Calculated properties

PBE0-D3(BJ) predicts that the gas-phase reaction SnH3(OH) → SnH3 + OH has a Sn-O distance to the leaving ligand in the reactant of 1.974 Å, a total Wiberg-Mayer bond order to the leaving ligand of 0.75, a relaxed force constant of the bond that breaks of 318 N/m, a Bader charge on the leaving ligand in the reactant of -0.65 e and an electronic dissociation energy to unrelaxed fragments of 379 kJ/mol.
PBE0-D3(BJ) predicts that the gas-phase reaction Sn(OEt)2 → Sn(OEt) + OEt has a Sn-O distance to the leaving ligand in the reactant of 1.987 Å, a total Wiberg-Mayer bond order to the leaving ligand of 0.81, a relaxed force constant of the bond that breaks of 282 N/m, a Bader charge on the leaving ligand in the reactant of -0.66 e and an electronic dissociation energy to unrelaxed fragments of 352 kJ/mol.
PBE0-D3(BJ) gives the gas-phase reaction Sn(OMe)4 → Sn(OMe)3 + OMe a Sn-O distance to the leaving ligand in the reactant of 1.945 Å, a total Wiberg-Mayer bond order to the leaving ligand of 0.73, a relaxed force constant of the bond that breaks of 335 N/m, a Bader charge on the leaving ligand in the reactant of -0.62 e and an electronic dissociation energy to unrelaxed fragments of 315 kJ/mol.
PBE0-D3(BJ) gives the gas-phase reaction SnMe3(OtBu) → SnMe3 + OtBu a Sn-O distance to the leaving ligand in the reactant of 1.983 Å, a total Wiberg-Mayer bond order to the leaving ligand of 0.70, a relaxed force constant of the bond that breaks of 289 N/m, a Bader charge on the leaving ligand in the reactant of -0.67 e and an electronic dissociation energy to unrelaxed fragments of 351 kJ/mol.
PBE0-D3(BJ) predicts that the gas-phase reaction Sn(OtBu)2 → Sn(OtBu) + OtBu has a Sn-O distance to the leaving ligand in the reactant of 1.991 Å, a total Wiberg-Mayer bond order to the leaving ligand of 0.81, a relaxed force constant of the bond that breaks of 266 N/m, a Bader charge on the leaving ligand in the reactant of -0.66 e and an electronic dissociation energy to unrelaxed fragments of 353 kJ/mol.
PBE0-D3(BJ) gives the gas-phase reaction SnCl(OiPr)3 → SnCl(OiPr)2 + OiPr a Sn-O distance to the leaving ligand in the reactant of 1.944 Å, a total Wiberg-Mayer bond order to the leaving ligand of 0.75, a relaxed force constant of the bond that breaks of 327 N/m, a Bader charge on the leaving ligand in the reactant of -0.59 e and an electronic dissociation energy to unrelaxed fragments of 324 kJ/mol.